wurtzite GaN (P63mc), Li on Ga's site next to Mn on Ga's site, charge -2, spin 2, about Cs symmetry, nucleus: Mn with 4 N at 1.85 to 2.04 Å, part of the defect and with the most spin
functional: PBEsol on HSE06 geometries
remark: not checked against measurements
⁵⁵Mn NQCC (eQV_zz/h): -4.25 MHz

zincblende SiGe (No. 216), Mn_Si, an ordered alloy, charge 0, spin 3/2, about C3v symmetry, nucleus: Mn with 4 Ge at 2.45 to 2.51 Å, part of the defect and with the most spin
functional: r2SCAN on HSE06 geometries
remark: not checked against measurements; may be spin-contaminated; sensitive to the k-mesh; rough, as it's sensitive to the k-mesh
⁵⁵Mn NQCC (eQV_zz/h): -56.4 MHz

GaP, Mn_Ga, charge 0, spin 2, about C3v symmetry, nucleus: Mn with 4 P at 2.40 to 2.42 Å, part of the defect and with the most spin
functional: r2SCAN on HSE06 geometries
remark: not checked against measurements; rough, as it's sensitive to the k-mesh
⁵⁵Mn NQCC (eQV_zz/h): 39.9 MHz